1. TaWMo2P4 (P3m1), (11-20) surface, 4.8 Å film: optB88-vdW vacuum work function 4.83 eV
2. Bi4SY5 (I4/m), (110) surface, t_film = 13.6 Å: HSEsol calculated band-gap energy 0.00 eV
3. AgO2Rb5Te (P4/mmm), point defect Te_{Ag}⁰, periodic cell with 36 atoms: r2SCAN average outward displacement of the defect's nearest neighbors 0.108 Å, maximum host-atom displacement Δr_max 0.108 Å
4. ordered LaP0.2As0.8 (Immm), (010) surface, t_film = 9.1 Å: r2SCAN+D3(BJ)-ATM E_surf 0.76 J/m²
5. Al6Ti7 (R-3m): r2SCAN unit-cell edge length a 5.173 Å, c-axis lattice parameter 27.53 Å
6. ordered AlP0.4Sb0.6 (I-4m2): r2SCAN unit-cell edge length a 4.164 Å, c-axis lattice parameter 29.50 Å
7. CoCuRu2 (P-6m2), (11-20) surface, t_film = 3.9 Å: HSE06 (remark: doubtful: it includes the strain energy of another functional's geometry) E_surf 1.94 J/m²
8. HfNbTe4 (P-3m1), point defect Hf_{Nb}⁰, periodic cell with 24 atoms: r2SCAN+D3(BJ) average outward displacement of the defect's nearest neighbors 0.033 Å, maximum host-atom displacement Δr_max 0.033 Å
9. IrNi3Se8, nanosheet: HSE06 vacuum work function 5.67 eV
10. Nb2Rh9Sc (P4/mmm): HSE06 bulk modulus B 253 GPa
11. Ag4Cu (C2/m), (001) surface, t_film = 11.4 Å: PBEsol (remark: doubtful: the k-mesh, or the interpolation on it, may be too coarse) vacuum work function 4.32 eV
12. NbIrCo (P63/mmc): PBEsol bulk modulus B 292 GPa
13. As4Ca3P2Sr3 (P-62m), point defect Sn_{P}, substituted fraction x = 1/6: r2SCAN unit-cell edge length a 8.026 Å, c-axis lattice parameter 6.119 Å, average distance from the dopant site to its nearest neighbor 2.636 Å, per-atom volume change ΔV/V0 2.030 %
14. LaO6PbSb (P312), (11-20) surface, t_film = 5.5 Å: HSE06 calculated band-gap energy 3.13 eV
15. Au5Cu3 (P4/mmm), point defect Ag_{Cu} (site 1 of 2), 8.33% Ag-doped: PBEsol electronic DOS in a window of about ±0.4 eV centered on the Fermi energy 0.290 states/eV per atom
16. Hf4N4V (I4/m), (110) surface, t_film = 9.8 Å: PBEsol+DMFT largest lasting magnetic moment of any d shell in the paramagnetic regime 0.835 Bohr magnetons, highest instantaneous on-site magnetic moment of the d electrons 1.996 Bohr magnetons, quasiparticle mass renormalisation 1.477